Relaxed structures from a DFT study of interstitial H in amorphous Sn-Zn oxide (Sn:Zn = 1:1)

They can include metastable forms and reference structures, such as a clean host or a free molecule. Learned potentials proposed many of the starting structures, and made any amorphous part.

A periodic cell (HO93Sn31Zn31, charge +1), relaxed in r2SCAN:
156
Lattice="12.4516 0 0 0 12.4516 0 0 0 12.4516" pbc="T T T"
Sn 3.945 3.205 0.002
O 4.589 7.126 0.084
O 7.144 4.861 0.205
Zn 8.879 7.685 0.277
O 2.082 3.916 0.371
Zn 5.535 8.971 0.405
Sn 4.038 11.939 0.397
Zn 2.111 9.675 0.471
Zn 11.915 8.306 0.583
O 10.204 9.075 0.645
O 6.037 11.351 0.664
O 10.196 6.271 0.841
O 3.618 1.42 0.877
O 9.399 3.175 0.938
O 7.075 7.734 1.102
Sn 5.853 5.967 1.227
O 11.991 4.404 1.342
O 0.558 6.788 1.323
O 7.2 1.599 1.432
O 0.705 0.745 1.503
Sn 0.724 2.782 1.488
O 4.625 4.338 1.615
Sn 7.682 11.948 1.668
O 9.665 12.16 2.052
O 5.314 9.39 2.35
O 8.131 10.003 2.261
Sn 10.204 10.176 2.346
O 12.219 10.317 2.315
O 3.556 11.615 2.345
Zn 2.099 7.101 2.387
O 2.288 9.025 2.434
Zn 8.861 3.968 2.613
Sn 11.47 6.07 2.574
Zn 3.152 0.995 2.895
O 2.164 2.884 3.009
Zn 0.211 12.062 2.974
Zn 10.311 1.228 3.141
O 5.877 6.679 3.1
Sn 6.961 8.556 3.087
O 11.875 2.497 3.169
O 7.007 4.136 3.205
O 11.254 7.947 3.24
Sn 6.734 2.033 3.422
O 4.741 2.119 3.449
O 2.957 5.779 3.384
O 6.948 0.003 3.514
O 9.998 5.103 3.519
Sn 3.791 9.946 3.474
Sn 3.848 3.941 3.615
Zn 0.444 9.048 3.774
O 8.81 2.245 3.909
O 8.162 7.296 4.139
O 1.583 0.4 4.16
O 11.252 0.052 4.308
O 12.437 5.471 4.348
Zn 11.262 3.9 4.442
O 9.876 9.926 4.354
Zn 0.927 2.204 4.47
Sn 6.881 5.681 4.617
Zn 9.909 7.975 4.721
O 4.391 8.386 4.697
O 1.53 7.738 4.935
O 6.692 9.681 4.885
O 4.91 5.131 4.997
Sn 3.387 6.686 5.142
O 3.316 10.936 5.148
Zn 7.151 11.559 5.229
O 0.161 10.258 5.36
O 6.63 2.247 5.464
O 3.45 2.999 5.554
Sn 10.71 11.215 5.676
Sn 8.524 2.762 5.889
O 8.195 4.738 5.864
Sn 1.427 11.856 5.881
O 10.506 3.052 6.021
Zn 4.787 1.74 6.128
Sn 0.338 6.523 6.098
O 0.748 2.965 6.168
O 2.146 5.509 6.257
O 10.762 7.157 6.298
Sn 5.798 8.637 6.337
O 6.601 6.791 6.407
O 8.788 11.787 6.394
O 5.709 12.348 6.505
O 2.855 0.591 6.825
Zn 9.558 5.684 6.883
O 12.129 12.286 6.929
O 4.095 7.259 6.953
Sn 2.455 3.74 7.108
Sn 4.003 11.43 7.107
O 10.497 9.873 7.27
H 7.931 7.12 7.419
Zn 0.107 9.613 7.379
O 1.973 10.512 7.394
Sn 11.803 3.328 7.586
O 12.224 5.289 7.583
O 4.654 9.653 7.585
O 8.255 2.032 7.736
Zn 5.305 5.929 7.719
Zn 2.878 8.587 7.673
O 1.003 7.859 7.753
O 7.288 9.307 7.768
Zn 6.732 0.828 7.988
O 4.13 4.437 8.175
O 8.552 7.013 8.185
Zn 10.287 8.11 8.228
Sn 8.787 10.813 8.198
O 9.988 4.522 8.374
O 5.114 1.795 8.474
O 1.217 3.289 8.636
Zn 11.68 0.413 8.728
O 10.918 2.207 8.991
O 3.578 11.495 9.16
O 7.287 11.846 9.17
Sn 8.973 3.057 9.319
Zn 1.612 11.321 9.253
O 10.126 11.879 9.32
O 7.022 4.105 9.371
Zn 11.375 5.606 9.392
O 0.212 9.946 9.44
O 5.668 6.942 9.475
Sn 7.384 8.288 9.566
Zn 3.88 0.827 9.745
Sn 5.123 3.434 9.656
O 11.432 7.491 9.693
O 3.082 8.442 9.734
O 9.172 9.419 9.661
O 0.822 0.494 9.944
Sn 0.922 8.046 9.945
Zn 4.193 9.994 10.248
Zn 1.279 2.627 10.399
Zn 10.94 10.29 10.401
O 3.307 2.49 10.547
Zn 7.458 5.464 10.707
O 1.939 6.36 10.68
Sn 3.946 6.737 10.653
O 6.193 9.573 10.706
O 8.465 1.738 10.818
O 9.098 4.256 10.986
O 4.459 4.827 11.04
O 8.108 7.188 11.016
Zn 9.704 0.241 11.114
O 11.974 4.885 11.058
Sn 6.723 11.505 11.075
O 4.992 12.448 11.101
O 5.778 2.668 11.553
O 0.838 8.764 11.832
O 11.237 11.689 11.79
O 0.155 2.233 11.944
Sn 0.463 0.221 11.993
O 2.099 11.566 12.119
O 8.352 11.742 12.126
Zn 1.048 5.48 12.204
O 3.949 9.926 12.224
Sn 7.647 2.869 12.339
Sn 10.536 4.529 12.36

A periodic cell (HO93Sn31Zn31, charge +1), relaxed in HSE06:
156
Lattice="12.4516 0 0 0 12.4516 0 0 0 12.4516" pbc="T T T"
Sn 3.947 3.203 0.003
O 4.606 7.117 0.073
O 7.134 4.858 0.211
Zn 8.88 7.682 0.283
O 2.093 3.906 0.389
Zn 5.521 8.968 0.417
Sn 4.045 11.938 0.401
Zn 2.11 9.684 0.458
Zn 11.921 8.329 0.635
O 10.192 9.071 0.695
O 6.039 11.356 0.67
O 3.647 1.417 0.871
O 9.383 3.196 0.925
O 10.197 6.261 0.852
O 7.072 7.732 1.114
Sn 5.852 5.968 1.226
O 11.984 4.379 1.342
O 0.555 6.769 1.332
O 7.208 1.614 1.441
O 0.687 0.747 1.496
Sn 0.731 2.774 1.486
O 4.621 4.349 1.607
Sn 7.669 11.96 1.674
O 9.644 12.163 2.058
O 8.113 10.022 2.286
O 12.191 10.311 2.323
O 3.572 11.607 2.342
Zn 2.085 7.098 2.407
O 2.286 9.025 2.437
O 5.306 9.379 2.361
Sn 10.183 10.199 2.36
Zn 8.854 3.978 2.612
Sn 11.482 6.05 2.574
Zn 3.171 0.992 2.893
O 2.178 2.874 3.001
Zn 0.202 12.062 2.972
O 5.88 6.673 3.088
Sn 6.956 8.556 3.084
Zn 10.304 1.228 3.166
O 11.89 2.484 3.172
O 7.007 4.138 3.221
O 11.273 7.911 3.244
Sn 6.739 2.045 3.429
O 4.753 2.142 3.446
O 2.952 5.767 3.395
O 6.954 0.023 3.515
O 10.012 5.096 3.507
Sn 3.782 9.936 3.469
Sn 3.848 3.943 3.608
Zn 0.421 9.041 3.784
O 8.806 2.257 3.924
O 8.141 7.296 4.134
O 1.578 0.381 4.165
O 11.228 0.02 4.307
Zn 11.27 3.891 4.435
O 12.436 5.467 4.353
O 9.895 9.906 4.353
Zn 0.95 2.194 4.468
Sn 6.865 5.688 4.613
Zn 9.912 7.944 4.7
O 4.375 8.375 4.689
O 1.525 7.718 4.941
O 6.675 9.671 4.882
O 4.903 5.134 4.978
Sn 3.377 6.68 5.141
O 3.317 10.925 5.135
Zn 7.139 11.554 5.229
O 0.164 10.255 5.362
O 6.64 2.247 5.464
O 3.451 3.006 5.562
Sn 10.714 11.192 5.681
Sn 8.516 2.791 5.89
O 8.178 4.752 5.856
Sn 1.426 11.841 5.877
O 10.489 3.086 6.028
Sn 0.335 6.513 6.097
Zn 4.801 1.762 6.155
O 0.74 2.978 6.157
O 2.144 5.512 6.263
O 10.771 7.144 6.295
Sn 5.784 8.629 6.322
O 6.584 6.797 6.394
O 8.793 11.752 6.4
O 5.704 12.349 6.518
O 2.847 0.568 6.811
Zn 9.547 5.685 6.888
O 4.089 7.257 6.938
O 12.132 12.268 6.917
Sn 2.447 3.749 7.098
Sn 4.001 11.425 7.087
O 10.505 9.869 7.277
H 7.921 7.138 7.415
Zn 0.119 9.604 7.381
O 1.979 10.511 7.382
O 4.645 9.652 7.549
Sn 11.803 3.339 7.571
O 12.229 5.284 7.583
O 8.256 2.065 7.733
Zn 5.289 5.938 7.726
Zn 2.876 8.578 7.678
O 1.005 7.852 7.763
O 7.269 9.304 7.776
Zn 6.752 0.827 7.997
O 4.13 4.42 8.169
O 8.538 7.025 8.175
Zn 10.284 8.106 8.233
Sn 8.785 10.8 8.199
O 9.988 4.535 8.382
O 5.139 1.81 8.481
O 1.221 3.282 8.612
Zn 11.669 0.422 8.709
O 10.914 2.219 8.957
O 3.594 11.496 9.138
Zn 1.625 11.333 9.228
O 7.308 11.845 9.186
Sn 8.974 3.079 9.318
O 10.122 11.874 9.309
O 7.018 4.106 9.388
Zn 11.39 5.604 9.402
O 0.237 9.943 9.442
O 5.65 6.955 9.478
Sn 7.376 8.293 9.56
Zn 3.93 0.821 9.739
Sn 5.122 3.444 9.66
O 11.451 7.492 9.686
O 3.083 8.437 9.744
O 9.164 9.417 9.65
O 0.815 0.484 9.939
Sn 0.926 8.052 9.956
Zn 4.195 9.996 10.243
Zn 1.309 2.581 10.364
Zn 10.965 10.312 10.375
O 3.331 2.483 10.55
Zn 7.471 5.467 10.721
O 1.946 6.381 10.696
Sn 3.945 6.737 10.657
O 6.199 9.58 10.698
O 8.478 1.774 10.818
O 9.11 4.273 10.983
O 4.439 4.827 11.028
O 8.088 7.207 11.012
Zn 9.692 0.241 11.1
O 11.964 4.887 11.076
Sn 6.726 11.491 11.08
O 5.003 12.425 11.107
O 5.779 2.686 11.558
O 0.823 8.764 11.84
O 11.246 11.709 11.772
O 0.203 2.223 11.938
Sn 0.468 0.224 11.99
O 2.105 11.586 12.134
O 8.332 11.777 12.131
Zn 1.051 5.463 12.204
O 3.951 9.939 12.223
Sn 7.643 2.873 12.34
Sn 10.53 4.538 12.367

A periodic cell (HO93Sn31Zn31, charge -1), relaxed in r2SCAN:
156
Lattice="12.4516 0 0 0 12.4516 0 0 0 12.4516" pbc="T T T"
Sn 3.897 3.178 0.056
O 7.2 4.876 0.148
O 4.637 7.124 0.078
Zn 8.899 7.768 0.318
O 2.045 3.898 0.378
Zn 5.53 8.95 0.395
Zn 11.814 8.132 0.471
Zn 2.041 9.655 0.506
Sn 4.011 11.915 0.451
O 10.44 6.397 0.627
O 9.372 3.372 0.688
O 10.213 9.131 0.675
O 6.029 11.415 0.699
O 3.611 1.401 0.951
O 7.099 7.768 1.126
Sn 5.891 5.956 1.195
O 11.985 4.392 1.34
O 0.686 6.757 1.375
O 0.74 0.749 1.469
O 7.271 1.675 1.454
Sn 0.698 2.765 1.501
O 4.61 4.344 1.621
Sn 7.69 12.027 1.671
O 9.684 12.231 2.036
O 8.14 10.094 2.242
Sn 10.23 10.251 2.348
O 12.236 10.371 2.349
O 5.302 9.419 2.351
O 3.568 11.626 2.405
Zn 8.878 3.995 2.457
O 2.272 9.071 2.486
Sn 11.565 6.064 2.551
Zn 2.064 7.164 2.63
Zn 3.158 1 2.943
O 2.193 2.882 3.009
O 6.998 4.212 3.01
O 5.815 6.737 3.041
Zn 0.211 12.118 2.967
Sn 6.982 8.638 3.058
O 11.877 2.49 3.162
O 11.328 7.934 3.187
Zn 10.266 1.237 3.267
O 10.01 5.15 3.341
O 7.017 0.101 3.537
Sn 6.846 2.141 3.461
O 2.937 5.741 3.474
Sn 3.797 9.945 3.519
O 4.812 2.117 3.559
Sn 3.87 3.948 3.629
Zn 0.42 9.082 3.799
O 8.863 2.415 3.882
O 8.245 7.344 3.925
O 1.556 0.441 4.18
O 9.889 9.909 4.338
O 11.225 12.442 4.309
Zn 11.118 3.917 4.387
O 12.395 5.417 4.386
Sn 6.905 5.753 4.449
Zn 0.914 2.261 4.464
Zn 9.962 7.924 4.672
O 4.381 8.396 4.755
O 1.576 7.673 4.894
O 6.674 9.76 4.851
O 4.969 5.128 4.968
O 3.293 10.99 5.145
Sn 3.443 6.651 5.221
Zn 7.173 11.616 5.233
O 0.146 10.253 5.392
O 6.744 2.363 5.491
O 8.281 4.849 5.539
O 3.49 3.039 5.589
Sn 10.682 11.179 5.715
Zn 4.865 1.752 5.867
O 10.616 2.79 5.878
Sn 1.371 11.879 5.898
Sn 8.609 2.954 6.085
Sn 0.348 6.495 6.118
O 0.822 3.002 6.161
O 6.729 6.911 6.162
O 11.103 7.574 6.214
Sn 5.887 8.677 6.347
O 2.144 5.503 6.36
O 8.773 11.756 6.401
O 5.643 12.429 6.456
O 2.767 0.614 6.846
O 12.087 12.336 6.92
O 4.228 7.193 7.01
Sn 3.952 11.472 7.097
Sn 2.494 3.697 7.185
Zn 8.11 5.712 7.338
Zn 0.107 9.488 7.338
O 10.477 9.92 7.377
O 1.951 10.498 7.369
Sn 11.79 3.34 7.458
O 4.65 9.688 7.511
O 11.919 5.312 7.603
O 9.374 4.189 7.748
H 6.649 4.788 7.734
Zn 5.409 5.828 7.722
Zn 2.978 8.554 7.714
O 8.226 1.85 7.774
O 1.124 7.805 7.785
O 7.308 9.355 7.787
Zn 6.622 0.84 7.999
Zn 10.348 7.941 8.027
O 4.033 4.437 8.329
Sn 8.783 10.871 8.258
O 8.71 7.053 8.506
O 5.077 1.795 8.635
O 1.154 3.329 8.636
Zn 11.699 0.487 8.728
O 10.965 2.332 8.965
O 3.542 11.52 9.14
Zn 1.57 11.29 9.194
O 7.241 11.891 9.201
Sn 9.003 2.984 9.279
O 10.13 11.991 9.33
O 0.212 9.9 9.427
Zn 11.244 5.608 9.464
O 5.71 6.962 9.469
Sn 7.466 8.303 9.569
O 11.471 7.487 9.679
Zn 3.737 0.854 9.824
Sn 5.11 3.435 9.755
O 3.118 8.482 9.756
O 9.064 9.624 9.849
O 0.821 0.45 9.919
O 7.152 3.856 9.92
Sn 0.96 8.019 9.937
Zn 4.152 10.066 10.312
Zn 10.94 10.3 10.35
Zn 1.142 3.105 10.535
O 9.67 4.648 10.465
O 3.199 2.539 10.621
Sn 4.044 6.749 10.629
Zn 7.774 5.513 10.7
O 2.055 6.363 10.681
O 6.157 9.567 10.731
O 8.686 1.87 10.928
O 12.29 4.835 11.013
O 4.506 4.823 11.128
Sn 6.687 11.484 11.088
O 4.896 12.354 11.106
Zn 9.751 0.24 11.172
O 8.015 7.277 11.154
O 5.666 2.53 11.656
O 11.274 11.666 11.793
Sn 0.481 0.255 11.934
O 0.819 8.676 11.852
O 0.062 2.252 11.958
O 2.081 11.552 12.148
O 8.3 11.869 12.126
Sn 10.707 4.566 12.219
Sn 7.54 2.874 12.287
Zn 1.22 5.606 12.282
O 3.912 9.906 12.295

A periodic cell (HO93Sn31Zn31, charge -1), relaxed in HSE06:
156
Lattice="12.4516 0 0 0 12.4516 0 0 0 12.4516" pbc="T T T"
Sn 3.904 3.171 0.061
O 4.644 7.117 0.076
O 7.183 4.877 0.15
Zn 8.897 7.765 0.32
O 2.06 3.882 0.398
Zn 5.521 8.949 0.406
Zn 11.817 8.142 0.521
Zn 2.042 9.659 0.493
Sn 4.018 11.911 0.454
O 10.451 6.389 0.633
O 9.363 3.401 0.677
O 10.201 9.125 0.725
O 6.032 11.419 0.702
O 3.642 1.394 0.948
O 7.093 7.769 1.133
Sn 5.888 5.958 1.194
O 11.984 4.368 1.336
O 0.693 6.731 1.384
O 0.732 0.748 1.465
O 7.28 1.692 1.456
Sn 0.707 2.754 1.498
O 4.61 4.348 1.616
Sn 7.677 12.042 1.674
O 9.664 12.235 2.038
O 8.124 10.116 2.265
O 5.297 9.41 2.364
Sn 10.209 10.276 2.359
O 12.205 10.375 2.358
O 3.584 11.617 2.402
Zn 8.875 4.007 2.46
O 2.269 9.071 2.492
Sn 11.586 6.038 2.553
Zn 2.056 7.161 2.647
Zn 3.176 0.994 2.938
O 2.212 2.87 3.002
O 6.997 4.216 3.018
O 5.819 6.73 3.028
Zn 0.199 12.123 2.97
Sn 6.98 8.641 3.054
O 11.896 2.48 3.163
O 11.355 7.897 3.185
Zn 10.259 1.238 3.282
O 10.028 5.147 3.333
O 7.026 0.125 3.535
Sn 6.86 2.158 3.465
O 2.938 5.731 3.483
Sn 3.789 9.936 3.516
O 4.829 2.138 3.566
Sn 3.875 3.949 3.622
Zn 0.4 9.084 3.8
O 8.868 2.432 3.883
O 8.227 7.347 3.919
O 1.551 0.421 4.188
O 9.909 9.893 4.334
O 11.197 12.421 4.312
Zn 11.124 3.906 4.38
O 12.4 5.409 4.391
Sn 6.891 5.76 4.444
Zn 0.941 2.251 4.46
Zn 9.971 7.902 4.649
O 4.37 8.387 4.745
O 6.662 9.755 4.847
O 4.962 5.133 4.949
O 1.578 7.654 4.897
O 3.293 10.977 5.135
Sn 3.439 6.647 5.217
Zn 7.164 11.616 5.229
O 0.146 10.251 5.394
O 6.766 2.366 5.489
O 8.257 4.86 5.532
O 3.496 3.048 5.597
Sn 10.684 11.16 5.719
Zn 4.889 1.775 5.866
O 10.602 2.817 5.892
Sn 1.367 11.865 5.897
Sn 8.605 2.985 6.101
Sn 0.349 6.489 6.114
O 6.713 6.925 6.141
O 0.827 3.003 6.154
O 11.108 7.551 6.211
Sn 5.876 8.678 6.334
O 2.144 5.507 6.364
O 8.775 11.723 6.404
O 5.633 12.438 6.465
O 2.752 0.59 6.837
O 12.087 12.317 6.912
O 4.218 7.197 6.994
Sn 3.947 11.471 7.08
Sn 2.493 3.708 7.175
Zn 8.075 5.731 7.334
Zn 0.117 9.484 7.344
Sn 11.807 3.335 7.444
O 10.48 9.913 7.378
O 1.953 10.497 7.362
O 4.643 9.692 7.479
O 11.926 5.294 7.595
O 9.333 4.208 7.747
H 6.62 4.796 7.73
Zn 5.372 5.839 7.745
Zn 2.976 8.551 7.719
O 8.23 1.868 7.773
O 1.123 7.799 7.795
O 7.286 9.356 7.795
Zn 6.637 0.837 8.011
Zn 10.346 7.925 8.025
O 4.024 4.415 8.333
Sn 8.778 10.855 8.254
O 8.687 7.07 8.502
O 1.163 3.318 8.617
Zn 11.683 0.492 8.716
O 5.105 1.811 8.657
O 10.953 2.348 8.932
O 3.557 11.522 9.122
Zn 1.58 11.303 9.179
O 7.255 11.884 9.212
Sn 8.994 3.008 9.273
O 10.119 11.984 9.318
O 0.23 9.898 9.433
Zn 11.285 5.594 9.471
O 5.684 6.979 9.483
Sn 7.461 8.31 9.567
O 11.492 7.475 9.666
Zn 3.784 0.852 9.821
Sn 5.113 3.446 9.765
O 3.115 8.478 9.766
O 9.059 9.623 9.838
O 0.801 0.439 9.92
O 7.144 3.871 9.916
Sn 0.962 8.026 9.946
Zn 4.159 10.065 10.304
Zn 10.952 10.323 10.325
Zn 1.165 3.063 10.516
O 9.679 4.649 10.469
O 3.217 2.532 10.634
Sn 4.037 6.752 10.641
Zn 7.789 5.519 10.706
O 2.057 6.384 10.697
O 6.165 9.576 10.727
O 8.689 1.905 10.924
O 12.289 4.815 11.027
O 4.487 4.825 11.12
O 8.005 7.292 11.15
Sn 6.69 11.477 11.09
O 4.907 12.336 11.114
Zn 9.733 0.245 11.155
O 5.675 2.553 11.661
O 11.272 11.686 11.778
Sn 0.482 0.249 11.934
O 0.804 8.673 11.86
O 0.102 2.236 11.958
O 8.278 11.903 12.128
Sn 10.706 4.578 12.222
O 2.086 11.568 12.16
Sn 7.543 2.883 12.29
Zn 1.226 5.581 12.283
O 3.913 9.915 12.293

A periodic cell (O93Sn31Zn31), relaxed in r2SCAN:
155
Lattice="12.4516 0 0 0 12.4516 0 0 0 12.4516" pbc="T T T"
Sn 3.917 3.168 0.009
O 7.209 4.828 0.089
O 4.657 7.11 0.068
Zn 8.901 7.737 0.282
O 2.058 3.87 0.363
Zn 11.809 8.101 0.434
Zn 5.554 8.947 0.391
Sn 4.038 11.896 0.43
Zn 2.054 9.668 0.494
O 10.411 6.366 0.638
O 10.216 9.112 0.638
O 6.056 11.325 0.681
O 9.385 3.311 0.755
O 3.666 1.392 0.92
Sn 5.921 5.926 1.167
O 7.127 7.708 1.151
O 11.979 4.38 1.343
O 0.658 6.739 1.342
O 0.768 0.729 1.471
O 7.233 1.603 1.489
Sn 0.696 2.751 1.493
O 4.624 4.327 1.587
Sn 7.695 11.948 1.691
O 9.678 12.158 2.071
O 5.319 9.383 2.345
O 8.149 10.009 2.261
Zn 2.172 7.128 2.416
Sn 10.245 10.171 2.359
O 12.251 10.325 2.363
O 3.584 11.601 2.383
Zn 8.883 3.951 2.534
O 2.3 9.03 2.46
Sn 11.558 6.055 2.561
Zn 3.158 0.98 2.909
O 2.18 2.86 2.996
O 6.988 4.151 3.043
O 5.815 6.671 3.03
Zn 0.222 12.083 2.957
Sn 6.966 8.569 3.082
O 11.874 2.461 3.153
O 11.266 7.926 3.191
Zn 10.276 1.195 3.261
O 10.009 5.133 3.38
O 2.895 5.735 3.426
O 6.994 0.027 3.549
O 4.786 2.098 3.543
Sn 6.809 2.07 3.488
Sn 3.811 9.92 3.503
Sn 3.843 3.93 3.6
Zn 0.433 9.026 3.8
O 8.84 2.341 3.902
O 8.135 7.299 4.119
O 1.579 0.404 4.168
O 11.26 12.433 4.318
Zn 11.175 3.896 4.388
O 12.393 5.434 4.397
O 9.884 9.886 4.358
Zn 0.912 2.207 4.466
Sn 6.818 5.676 4.494
Zn 9.926 7.912 4.702
O 4.406 8.34 4.702
O 6.673 9.675 4.888
O 4.89 5.119 4.971
O 1.517 7.702 4.958
Sn 3.343 6.672 5.177
O 3.3 10.922 5.152
Zn 7.173 11.542 5.246
O 0.154 10.225 5.402
O 6.714 2.334 5.51
O 3.457 3.009 5.557
O 8.205 4.781 5.584
Sn 10.703 11.165 5.71
Zn 4.819 1.715 5.908
O 10.628 2.746 5.85
Sn 1.4 11.843 5.885
Sn 8.623 2.871 6.047
O 0.795 3.008 6.141
Sn 0.295 6.502 6.157
O 10.944 7.416 6.272
O 2.109 5.507 6.357
O 6.62 6.703 6.402
Sn 5.864 8.595 6.371
O 8.787 11.731 6.398
O 5.667 12.39 6.448
O 2.814 0.582 6.813
O 12.122 12.297 6.935
O 4.111 7.254 6.96
Sn 2.483 3.701 7.141
Zn 8.561 5.855 7.13
Sn 3.986 11.44 7.103
Zn 0.111 9.552 7.391
O 10.503 9.905 7.38
O 1.975 10.483 7.392
Sn 11.768 3.33 7.457
O 4.688 9.669 7.548
O 9.472 4.173 7.69
O 11.961 5.293 7.662
Zn 5.291 5.914 7.715
Zn 2.915 8.6 7.695
O 8.252 1.836 7.762
O 1.048 7.82 7.804
O 7.342 9.285 7.76
Zn 6.647 0.816 7.98
Zn 10.39 7.997 8.131
O 4.162 4.414 8.191
Sn 8.798 10.847 8.249
O 8.763 7.01 8.547
O 5.086 1.769 8.589
O 1.193 3.303 8.617
Zn 11.7 0.485 8.725
O 10.956 2.33 8.978
O 3.566 11.506 9.149
Sn 8.974 3.035 9.239
Zn 1.594 11.305 9.228
O 7.251 11.854 9.181
O 10.127 11.984 9.327
O 5.689 6.935 9.422
O 7.074 4.058 9.465
Zn 11.252 5.607 9.494
O 0.219 9.923 9.462
Sn 7.469 8.276 9.552
Sn 5.131 3.424 9.698
O 3.114 8.461 9.743
Zn 3.785 0.837 9.813
O 11.466 7.487 9.761
O 9.087 9.587 9.831
O 0.822 0.47 9.924
Sn 0.96 8.027 9.956
Zn 4.179 10.029 10.285
Zn 10.938 10.317 10.392
Zn 1.135 3.017 10.501
O 9.611 4.633 10.484
O 3.235 2.527 10.582
Zn 7.712 5.484 10.627
Sn 4.029 6.744 10.628
O 2.038 6.356 10.685
O 6.174 9.548 10.712
O 8.603 1.931 10.886
O 12.245 4.789 11.016
Zn 9.732 0.291 11.129
O 4.492 4.814 11.069
Sn 6.712 11.465 11.077
O 4.95 12.38 11.116
O 7.946 7.246 11.153
O 5.74 2.585 11.58
O 11.247 11.706 11.797
Sn 0.483 0.241 11.942
O 0.831 8.686 11.862
O 0.062 2.235 11.962
O 2.098 11.55 12.126
O 8.301 11.93 12.124
Sn 10.671 4.537 12.236
Zn 1.188 5.546 12.252
O 3.927 9.891 12.268
Sn 7.562 2.816 12.388

A periodic cell (HO93Sn31Zn31, charge +1), relaxed in r2SCAN:
156
Lattice="12.4516 0 0 0 12.4516 0 0 0 12.4516" pbc="T T T"
O 7.084 4.898 0.126
O 4.578 7.114 0.105
O 2.062 3.912 0.362
Zn 5.538 8.968 0.415
Sn 4.069 11.93 0.383
Zn 8.907 7.723 0.513
Zn 2.168 9.671 0.471
O 6.062 11.291 0.645
Zn 11.999 8.454 0.709
O 10.23 9.1 0.727
O 3.644 1.407 0.87
O 9.353 3.211 0.89
O 10.158 6.252 0.883
O 7.061 7.726 1.088
Sn 5.823 5.944 1.246
O 11.973 4.405 1.304
O 0.542 6.801 1.335
O 7.17 1.606 1.413
O 0.719 0.733 1.491
Sn 0.699 2.776 1.472
O 4.601 4.319 1.611
Sn 7.68 11.955 1.653
O 9.655 12.171 2.057
O 8.129 10.003 2.269
O 12.232 10.271 2.324
O 3.567 11.597 2.329
Zn 2.097 7.086 2.386
O 2.304 9.008 2.431
O 5.307 9.375 2.352
Sn 10.2 10.212 2.414
Zn 8.869 3.953 2.608
Sn 11.467 6.06 2.577
Zn 3.146 0.982 2.871
O 2.151 2.871 2.988
Zn 0.249 12.033 2.951
O 6.993 4.143 3.148
O 5.854 6.687 3.095
Sn 6.954 8.563 3.097
Zn 10.314 1.227 3.163
O 11.866 2.494 3.154
O 11.252 7.926 3.276
Sn 6.719 2.033 3.41
O 2.948 5.777 3.398
O 6.941 0 3.498
O 4.724 2.107 3.464
O 10.002 5.081 3.517
Sn 3.792 9.93 3.48
Sn 3.816 3.928 3.619
Zn 0.436 9.016 3.82
O 8.792 2.246 3.882
O 8.156 7.28 4.109
O 1.588 0.395 4.157
O 11.253 12.433 4.25
O 12.434 5.467 4.354
O 9.873 9.907 4.399
Zn 0.922 2.197 4.462
Zn 11.258 3.899 4.463
Sn 6.859 5.665 4.59
O 4.397 8.373 4.719
Zn 9.902 7.934 4.751
O 6.688 9.68 4.873
O 4.899 5.109 4.982
O 1.526 7.741 4.977
O 3.32 10.925 5.144
Sn 3.389 6.679 5.165
Zn 7.164 11.557 5.221
O 0.17 10.253 5.385
O 6.625 2.238 5.452
O 3.417 2.996 5.55
Sn 10.731 11.218 5.694
O 8.17 4.713 5.815
Sn 8.527 2.748 5.881
Sn 1.45 11.851 5.882
O 10.514 2.93 5.977
Zn 4.756 1.713 6.091
O 0.713 3.042 6.116
Sn 0.301 6.515 6.113
O 2.138 5.529 6.269
O 10.75 7.163 6.337
Sn 5.854 8.601 6.339
O 6.63 6.741 6.396
O 8.812 11.817 6.38
O 5.721 12.335 6.491
O 2.893 0.573 6.808
O 12.15 12.323 6.907
O 4.142 7.223 6.984
Sn 2.428 3.753 7.101
Zn 9.036 5.878 7.072
Sn 4.029 11.399 7.104
O 10.521 9.91 7.32
Zn 0.139 9.61 7.397
O 1.996 10.506 7.398
Sn 11.758 3.369 7.546
O 12.301 5.294 7.648
O 4.682 9.618 7.579
O 8.245 2.048 7.737
Zn 5.374 5.892 7.728
Zn 2.901 8.545 7.684
O 7.337 9.351 7.695
O 1.017 7.86 7.801
Zn 6.721 0.852 7.968
O 4.116 4.45 8.17
O 9.948 4.538 8.25
Zn 10.356 8.093 8.16
Sn 8.807 10.867 8.2
O 5.09 1.783 8.459
O 8.722 7.062 8.515
O 1.205 3.209 8.593
Zn 11.704 0.476 8.704
O 10.919 2.264 8.995
O 3.606 11.472 9.157
O 7.284 11.875 9.153
Sn 8.967 3.117 9.297
O 6.977 4.123 9.306
Zn 11.311 5.631 9.346
Zn 1.635 11.314 9.257
O 10.149 11.947 9.302
Sn 7.44 8.315 9.458
O 0.228 9.951 9.459
Sn 5.092 3.42 9.631
O 5.816 6.862 9.6
O 11.407 7.515 9.744
O 3.136 8.401 9.739
Zn 3.898 0.803 9.753
O 9.094 9.567 9.758
O 0.835 0.485 9.934
Sn 0.907 8.041 9.978
Zn 4.233 9.966 10.221
Zn 1.262 2.608 10.371
Zn 10.937 10.331 10.373
O 3.295 2.469 10.54
H 9.167 7.088 10.6
Zn 7.315 5.512 10.664
O 1.928 6.368 10.714
Sn 3.94 6.723 10.678
O 6.232 9.524 10.665
O 8.493 1.816 10.811
O 9.071 4.395 10.912
O 4.433 4.814 11.027
O 11.933 4.911 11.027
Sn 6.758 11.46 11.05
Zn 9.719 0.292 11.094
O 8.325 7.228 11.075
O 5.035 12.432 11.097
O 5.756 2.668 11.528
O 11.236 11.704 11.784
O 0.154 2.218 11.929
O 0.868 8.786 11.857
Sn 0.479 0.208 11.98
O 2.128 11.566 12.106
O 8.355 11.818 12.114
Zn 1.002 5.475 12.207
O 3.981 9.918 12.195
Sn 7.605 2.884 12.323
Sn 10.498 4.556 12.327
Sn 3.918 3.196 12.442
